We ran OFR2 on ReMoVSe5Te (Cm, monoclinic) (remark: doubtful: it includes the strain energy of another functional's geometry) and found that its enthalpy of mixing ΔH_mix from the Cm end members Mo2VSe5Te and Re2VSe5Te is -38.89 meV atom⁻¹.